First-principles data

With MACE-MPA-0 (machine-learned potential), we obtain for ordered Ba<sub>0.25</sub>Sr<sub>0.75</sub>Te (P4/mmm) a G<sub>VRH</sub> of 20.83 GPa, a modulus of elasticity (Hill average) of 51.55 GPa, a C<sub>11</sub> of 58.67 GPa, a C<sub>12</sub> of 28.54 GPa, a C<sub>13</sub> of 10.71 GPa and a C<sub>33</sub> of 77.40 GPa. Calculations on LiYTe2 (R-3m) with PET-MAD-S 1.6 (machine-learned potential) yield a G<sub>VRH</sub> of 19.87 GPa, a modulus of elasticity (Hill average) of 49.76 GPa, a C<sub>11</sub> of 72.24 GPa, a C<sub>12</sub> of 18.88 GPa, a C<sub>13</sub> of 17.36 GPa and a C<sub>33</sub> of 52.97 GPa.